Simulation summary

Compound	Symmetry	System	Functional	Atomic volume [Å³ per atom]
CrMo2W2C5	No. 6	Amm2 configuration, 0% heteroatomic pairs	r2SCAN meta-GGA	10.0
Ni2Pd3PtSi3	No. 38	(001) biaxial strain, ε = -0.75%	r2SCAN meta-GGA	13.1
HgCdSe2	No. 227	-	PET-OMAD-S (machine-learned potential)	22.6
NbTi2SiGe5	No. 5	at 8 GPa	r2SCAN meta-GGA	14.8